Computed values

formula, case, method, remark, result
amorphous Ga-Zn oxide (Ga:Zn = 2:1), "O atom (bonded to 3 Ga and 1 Zn; 3.31 Å from the defect) at an O vacancy (charge +2; the missing O was bonded to 2 Ga and 1 Zn; nearest metals Ga at 1.9 Å, Ga at 2.2 Å, Zn at 2.5 Å, Ga at 3.4 Å and Ga at 3.5 Å)", r2SCAN, such values missed their lab check; a learned potential made the glass, ¹⁷O quadrupolar coupling constant C_Q 2.31 MHz; electric field gradient asymmetry parameter 0.89
amorphous In-Zn oxide (In:Zn = 5:1), "O atom (bonded to 2 In and 2 Zn; to 1 In and 2 Zn without the defect; 3.58 Å from the defect) at interstitial H (charge -1; as H on metal; nearest metals In at 1.9 Å, In at 1.9 Å, In at 3.2 Å, In at 3.2 Å and In at 3.5 Å)", LAK on r2SCAN geometries, "such values missed their lab check; a learned potential made the glass; usually not the lowest form at this charge; includes a lasting rearrangement of the glass; the sign means little, as η is near 1", ¹⁷O quadrupolar coupling constant C_Q 2.85 MHz
amorphous In-Ga-Zn oxide (In:Ga:Zn = 1:4:1), "O atom (bonded to 3 Ga and 1 Zn; 3.20 Å from the defect) at interstitial H (charge -1; as H on metal; nearest metals Ga at 1.6 Å, Ga at 1.6 Å, Ga at 2.5 Å, Ga at 3.1 Å and Ga at 3.3 Å)", HSE06 on r2SCAN geometries, such values missed their lab check; a learned potential made the glass; usually not the lowest form at this charge; includes a lasting rearrangement of the glass, ¹⁷O quadrupolar coupling constant C_Q 1.16 MHz
amorphous In2O3, "O atom (bonded to 4 In at 2.09 to 2.39 Å), defect-free, quenched sample 6", HSE06 on r2SCAN geometries, such values missed their lab check; a learned potential made the glass, ¹⁷O quadrupolar coupling constant C_Q 2.79 MHz
amorphous In-Ga oxide (In:Ga = 1:2), "O atom (bonded to 1 In and 2 Ga; 3.29 Å from the defect) at interstitial H (charge -1; as H on metal; nearest metals Ga at 1.7 Å, In at 2.1 Å, Ga at 2.5 Å, Ga at 3.1 Å and Ga at 3.4 Å)", LAK on r2SCAN geometries, such values missed their lab check; a learned potential made the glass; usually not the lowest form at this charge, ¹⁷O quadrupolar coupling constant C_Q 2.73 MHz
"amorphous mixed oxide of indium, gallium and zinc in the atomic proportions 1:2:1", "O atom (bonded to 1 In, 2 Ga and 1 Zn at 1.86 to 2.35 Å), sample 8, generated by quenching, no defect introduced", r2SCAN, such values missed their lab check; a learned potential made the glass, ¹⁷O quadrupolar coupling constant C_Q 1.96 MHz; electric field gradient asymmetry parameter 0.76
"amorphous mixed oxide of indium, gallium and zinc in the atomic proportions 2:3:1", "O atom (bonded to 3 Ga; 3.51 Å from the defect) at interstitial H (charge -1; as a hydroxyl; nearest metals Ga at 2.6 Å, Ga at 2.6 Å, Ga at 2.8 Å, Ga at 3.4 Å and Zn at 3.4 Å)", HSE06 on r2SCAN geometries, "such values missed their lab check; a learned potential made the glass; it may ionize in a larger cell; metals trap two of the electrons, and in HSE06 such forms are almost never as stable as charge +1", ¹⁷O quadrupolar coupling constant C_Q 3.64 MHz
amorphous Ga2O3, "O atom (bonded to 3 Ga at 1.85 to 2.04 Å), defect-free, quenched sample 8", HSE06 on r2SCAN geometries, such values missed their lab check; a learned potential made the glass, ¹⁷O quadrupolar coupling constant C_Q 5.84 MHz